Simulation summary

[HSE06] MoSn2O6 [P42/mnm]: calculated band-gap energy = 1.59 eV